Calculated properties

Task: estimate the DFT-HSE06 result for interstitial H next to interstitial H in monoclinic ZrO2 (P21/c) (charge +1, spin 1/2, about C1 symmetry, nucleus: Zr with 7 O at 2.13 to 2.25 Å and 1 H at 2.39 Å, with the most spin) (remark: hardly checked against measurements for such a metal; this charge is never the stable one; much of the isotropic part may be the PAW potential's error; the isotropic part is numerically unsure by about 3 MHz; the orbital term is left out, and may be large; the isotropic part lacks core polarization).
Answer: zirconium-91 principal hyperfine coupling (smallest in magnitude) 41.4 MHz, zirconium-91 principal hyperfine coupling (intermediate in magnitude) 66.0 MHz and ⁹¹Zr principal hyperfine coupling constant of largest magnitude 81.7 MHz